Computed values

| crystal | system | functional | result |
|---|---|---|---|
| isolated I⁰–Lu⁰ atom pair | lowest electronic state found, positive when Lu carries the partial positive charge | scalar-relativistic r²SCAN | dipole moment (0.9 Å apart) 3.15 D; dipole moment (1 Å apart) -0.60 D; dipole moment (1.1 Å apart) -0.28 D; dipole moment (1.2 Å apart) -1.09 D; dipole moment (1.3 Å apart) -0.70 D; dipole moment (1.4 Å apart) -0.50 D |
| gaseous Ba(C11H21N2)2 (C11H21N2 has SMILES CC(=CC(C)=NC(C)C)[N-]C(C)C) | from the crystal with space group C2/c, 2 formula units per primitive cell, hypothetical packing copied from the Sr analogue | rev-vdW-DF2 | dipole moment 0.34 D; mean Ba-N bond length 2.658 Å; mean Ba-C bond length 3.190 Å |